An O atom (neighbours Ga at 1.85 Å (which has 4 O), Ga at 1.86 Å (3 O), In at 2.22 Å (5 O); 3.1 Å from the defect) at an O vacancy (charge +1; the missing O was bonded to 2 In and 1 Ga; nearest metals Ga at 1.8 Å, In at 2.4 Å, In at 3.0 Å, Zn at 3.1 Å and In at 3.4 Å) in underdense amorphous InGaZnO4 of density 5.53 g/cm³ was studied in LAK on r2SCAN geometries (remark: not checked against measurements; a learned potential made the glass; it may ionize in a larger cell; this form is never the stable one in HSE06), where its isotropic ¹⁷O hyperfine coupling equals -81.0 MHz, its principal ¹⁷O hyperfine value (smallest in size) equals -74.1 MHz, its principal ¹⁷O hyperfine value (middle in size) equals -74.4 MHz and its principal ¹⁷O hyperfine value (largest in size) equals -94.5 MHz.